- the reaction N2O* → N2* + O* on Mo(110) precovered with 2.3 (EtCp) per nm², 1.75 nm² cell: harmonic transition-state theory on rev-vdW-DF2 (remark: this method missed its lab check on clean surfaces' barriers; an adsorbed state may be short-lived; it may split as it lands) log10(kf/s⁻¹) at 200 °C 12.7, log10(kf/s⁻¹) at 300 °C 12.8, log10(kf/s⁻¹) at 400 °C 12.8
- amorphous In-Ga-Zn oxide (In:Ga:Zn = 1:2:1), Ga atom (bonded to 4 O; to 5 O without the defect; 2.84 Å from the defect) at interstitial H (charge +1; as a hydroxyl; nearest metals Ga at 2.3 Å, Ga at 2.6 Å, In at 2.7 Å, Ga at 2.8 Å and In at 3.0 Å): r2SCAN (remark: such values missed their lab check; a learned potential made the glass) quadrupole interaction constant C_Q of the ⁷¹Ga nucleus 14.7 MHz, electric-field-gradient (EFG) asymmetry η 0.22